Within DFT-PBEsol, rhombohedral Zr2InB (space group R-3m, rhombohedral) is found to have a calculated band gap of 0.00 eV.
monoclinic gold trichloride (space group P21/c, monoclinic) (+1% biaxial strain in the (001) plane, other dimensions held) was studied in GW (G0W0@r2SCAN), where its calculated band gap equals 3.69 eV.
RuNiCo6 (space group Pmm2) was studied in DFT (r2SCAN), where its calculated band gap equals 0.00 eV.
Within evGW@r2SCAN, tetragonal Li2TlNbO4 (space group I-42m, tetragonal) is found to have a calculated band gap of 5.09 eV.
Within hybrid DFT (HSE06), rhombohedral MgCd6S7 (space group R3m, rhombohedral) (-0.75% biaxial strain in the (0001) plane) is found to have a calculated band gap of 2.34 eV.
orthorhombic ZnSnAsP (space group I212121, orthorhombic) (+1.2% uniaxial strain along [100]) was studied in DFT-PBEsol, where its calculated band gap equals 0.28 eV.
monoclinic La2Fe2Al2C (space group C2/m, monoclinic) was studied in MS0, where its calculated band gap equals 0.00 eV.
tetragonal BeCu2GeS4 (space group I-4, tetragonal) (-1.5% biaxial strain in the (001) plane, other dimensions held) was studied in HSE12s, where its calculated band gap equals 2.69 eV.
cubic IrAg7 (space group Fm-3m, cubic) (on the lattice of IrPd7) was studied in hybrid DFT (HSE06), where its calculated band gap equals 0.00 eV.
Within HISS, hexagonal Y2TiLi6 (space group P6/mmm, hexagonal) is found to have a calculated band gap of 0.00 eV.
Within rVV10, hexagonal zinc sulphide is found to have a calculated band gap of 1.81 eV. Experimentally, it has a band gap of 3.91 eV (2H, 2 K, gap at Gamma).
Ba2HfSe4 (space group P21/m) was studied in hybrid DFT (HSE06), where its calculated band gap equals 3.00 eV.